First-principles data

HSE06 on r2SCAN geometries gives an In atom (bonded to 6 O; 2.68 Å from the defect) at an O vacancy holding two H (charge 0; as two H on metals; the missing O was bonded to 2 Ga and 1 Zn; nearest metals Ga at 1.7 Å, Zn at 2.0 Å, Ga at 2.0 Å, Ga at 3.1 Å and In at 3.4 Å) in amorphous In-Ga-Zn oxide (In:Ga:Zn = 1:3:2) (remark: such values missed their lab check, which had only other elements; a learned potential made the glass) a ¹¹⁵In nuclear quadrupole coupling constant (C_Q) of 335 MHz.

r2SCAN predicts that an extra Ir atom in amorphous Ru70Ta30 (relaxed from the largest voids, mean over sites) (remark: a learned potential made the glass) has an electrons lost by Ir at its resting site (Bader analysis) of -1.08 e, a Bader atomic volume of Ir in the relaxed resting position of 18.2 Å³, a μ(Ir) at the equilibrium site of 0.0 μB and a nearest-neighbor distance of Ir in the relaxed structure of 2.53 Å.

ωB97M-V//r2SCAN+rVV10 gives the reaction O-H* + (O)2SiCl2* → (O)3SiCl* + HCl (later ligand exchange; following O-H* + SiCl4 → O-SiCl3* + HCl and then O-H* + O-SiCl3* → (O)2SiCl2* + HCl; the grafted Si is bonded to two O of the surface) on amorphous SiO2 with 4.1 OH/nm² (1.45 nm² surface cell) (remark: not checked against measurements; may be largely strain; one patch of a glass that a learned potential made) a ΔE to the non-interacting products (reaction energy) of 1.00 eV, a reaction energy to the adsorbed products, before desorption of 0.73 eV and an energy of desorption of the gaseous product of 0.27 eV.

LDA on r2SCAN+rVV10 geometries gives a vacuum-separated ZrO2 (111) slab containing 5 cation planes and constructed from the nonpolar orthorhombic structure (space group Pbcn) (indexed with a = 5.0 Å, b = 5.6 Å, c = 5.2 Å, no adsorbates) (remark: not checked against measurements; the Pbcn crystal isn't quite a minimum; it may have no barrier to the lower form; only metastable) a surface energy σ (mean of both faces) of 1.45 J/m2, an energy above the bulk monoclinic (P21/c) polymorph of 635.5 meV per cation and an unsigned vacuum potential jump ΔV_vac between opposite faces of 0.00 eV.

r2SCAN+rVV10 gives polar orthorhombic Hf0.5Zr0.5O2 (space group 29) with cation-site Al at 18.8% and compensating O vacancies on 4.69% of the O sublattice (zero stress, single Hf13Zr13Al6O61 SQS, single domain, axis 1 ∥ long axis, axis 3 ∥ P (fluorite reference)) (remark: not checked against measurements) an e33 piezoelectric coefficient of -1.42 C/m2, an e31 piezoelectric coefficient of -0.72 C/m2, an e32 piezoelectric coefficient of -0.91 C/m2, an e15 piezoelectric coefficient of 0.00 C/m2 and an e24 piezoelectric coefficient of 0.43 C/m2.

r2SCAN+rVV10 gives a freestanding HfO2 membrane with (111) faces and 5 cation layers, derived from the polar oIII polymorph (Pca2_1) (polar c axis, coverage of 6 H2O per 45 Å² on each face) (remark: not checked against measurements) a cation layer 1–2 spacing (numbering from the +P face) of 2.965 Å, a cation layer 2–3 spacing (numbering from the +P face) of 2.962 Å, a cation layer 3–4 spacing (numbering from the +P face) of 2.959 Å and a cation layer 4–5 spacing (numbering from the +P face) of 2.950 Å.

r2SCAN-D4//ωB97X-D3(BJ) gives the gas-phase dissociative electron attachment e⁻ + CH3OO → O2⁻ + CH3 (parent molecule: methylperoxyl radical) (remark: not checked against measurements) a minimum energy thermochemically required for the reaction at 0 K of 0.84 eV.

ωB97M-V//ωB97X-D3(BJ) predicts that the gas-phase dissociation CMe4⁺ → CH2tBu + H⁺ (parent molecule: neopentane) (remark: not checked against measurements) has a dissociation energy (T = 0 K) of 7.88 eV.

r2SCAN+rVV10 gives anatase TiO2 co-doped with 2 Al substituting for Ti and 2 interstitial H per 8 formula units (lowest-energy configuration found, zero stress, space group P21) (remark: not checked against measurements) a smallest unit cell dimension of 3.719 Å, a middle lattice parameter of 3.719 Å, a largest unit cell length of 9.572 Å, a unit-cell volume per formula unit (V/Z) of 33.10 Å³ and a maximum ionic displacement relative to the ideal sites of 0.52 Å.

rev-vdW-DF2//r2SCAN+rVV10 gives the removal of one surface atom as AlCl3(g) on AlN(10-10), with one OH on each top Al and one H on each top N, after adsorbing 8.6 HCl per nm² (0.93 nm² surface cell) (remark: not checked against measurements; a rebuilt layer, which a real surface needn't reach; an upper bound; the starting surface has a lower form) an E_removal (easiest site found, any ligands from the surface) of 2.16 eV.

r2SCAN predicts that an In atom (bonded to 5 O; to 6 O without the defect; 2.23 Å from the defect) at an O vacancy (charge +2; the missing O was bonded to 3 In; nearest metals In at 2.2 Å, In at 2.3 Å, In at 2.6 Å, Ga at 3.3 Å and Zn at 3.7 Å) in low-density a-InGaZnO4 (ρ = 4.75 g/cm³) (remark: not checked against measurements; a learned potential made the glass; includes a lasting rearrangement of the glass; without the cell's charged background, about 0.2 eV higher per unit of positive charge; with the core hole its sign may differ) has an In 1s binding energy shift without final-state effects, relative to the In average in the defect-free film of 0.21 eV and a change in the atom's initial-state In 1s binding energy on introducing the defect of 0.80 eV.

r2SCAN-D4//ωB97X-D3(BJ) gives gas-phase SiF3(OCH2CF3) fragmentation yielding SiF3 and OCH2CF3 (remark: not checked against measurements) a BDE at 0 K of 5.05 eV.